At the GAM level, W₂Mo (Cmmm, orthorhombic) shows a volume of 15.8 Å³/atom.